Within r²SCAN, interstitial Ni in 3C-SiC in F-43m (remark: a lower state may be missing) is found to have a unpaired electrons (charge +2) of 2, a unpaired electrons (charge +1) of 1, a unpaired electrons (charge 0) of 0.0, a local moment on the Ni atom (charge +2, in its PAW sphere) of 0.76 μB and a local moment on the Ni atom (charge +1, in its PAW sphere) of 0.39 μB.
A P_Al center in cubic AlAs was studied in r²SCAN, where its unpaired electrons (charge +2) equals 0.0, its unpaired electrons (charge +1) equals 1, its unpaired electrons (charge 0) equals 0.0, its unpaired electrons (charge -1) equals 1, its local moment on the P atom (charge +1, in its PAW sphere) equals 0.12 μB and its local moment on the P atom (charge -1, in its PAW sphere) equals 0.22 μB.
A Nb_Ge center in zinc-blende GeSi was studied in r²SCAN (remark: the spin is unsure), where its unpaired electrons (charge +1) equals 0.0, its unpaired electrons (charge 0) equals 1, its unpaired electrons (charge -1) equals 2, its local moment on the Nb atom (charge 0, in its PAW sphere) equals 0.64 μB and its local moment on the Nb atom (charge -1, in its PAW sphere) equals 1.11 μB.
A Br_O center in HfZrO4 in P-1 (ordered alloy, 2i site coordinated by 1 Hf, 2 Zr and 1 O, mean distance 2.20 Å) was studied in r²SCAN, where its unpaired electrons (charge +1) equals 0.0 and its unpaired electrons (charge 0) equals 1.
Within r²SCAN, a Pt_Al center in 2H-AlN (remark: the spin is unsure) is found to have a unpaired electrons (charge -3) of 0.0, a local moment on the Pt atom (charge +2, in its PAW sphere) of 0.42 μB, a local moment on the Pt atom (charge +1, in its PAW sphere) of 0.86 μB, a local moment on the Pt atom (charge 0, in its PAW sphere) of 1.40 μB, a local moment on the Pt atom (charge -1, in its PAW sphere) of 1.02 μB and a local moment on the Pt atom (charge -2, in its PAW sphere) of 0.55 μB.
Within r²SCAN, a Cr_Ti center in tetragonal PbTiO3 in P4mm is found to have a unpaired electrons (charge +2) of 0.0, a unpaired electrons (charge +1) of 1, a unpaired electrons (charge 0) of 2, a unpaired electrons (charge -1) of 3, a local moment on the Cr atom (charge +1, in its PAW sphere) of 1.01 μB and a local moment on the Cr atom (charge 0, in its PAW sphere) of 1.83 μB.
A Ga_Ta center in LiNbO3-type LiTaO3 was studied in r²SCAN, where its unpaired electrons (charge +4) equals 0.0, its unpaired electrons (charge +3) equals 1, its unpaired electrons (charge -2) equals 0.0 and its local moment on the Ga atom (charge +3, in its PAW sphere) equals 0.00 μB.
A K_Hf center in monoclinic HfO2 was studied in r²SCAN, where its unpaired electrons (charge -1) equals 0.0, its unpaired electrons (charge -2) equals 1 and its unpaired electrons (charge -3) equals 0.0.
A Ti_i center in rhombohedral MoS2 was studied in r2SCAN+rVV10 (remark: the spin is unsure; a lower state may be missing), where its unpaired electrons (charge +2) equals 2 and its local moment on the Ti atom (charge +2, in its PAW sphere) equals 1.30 μB.
A Ti_i center in cubic BP was studied in r²SCAN (remark: the spin is unsure; a lower state may be missing), where its unpaired electrons (charge +2) equals 2, its unpaired electrons (charge -1) equals 1, its local moment on the Ti atom (charge +2, in its PAW sphere) equals 0.89 μB and its local moment on the Ti atom (charge -1, in its PAW sphere) equals 0.36 μB.
A B_O center in romarchite (SnO) was studied in r2SCAN+rVV10, where its unpaired electrons (charge +2) equals 1.
A Ce_Si center in quartz (SiO2) in P3221 was studied in r²SCAN, where its unpaired electrons (charge +2) equals 0.0, its unpaired electrons (charge +1) equals 1, its unpaired electrons (charge 0) equals 0.0, its unpaired electrons (charge -1) equals 1, its local moment on the Ce atom (charge +1, in its PAW sphere) equals -0.01 μB and its local moment on the Ce atom (charge -1, in its PAW sphere) equals 0.94 μB.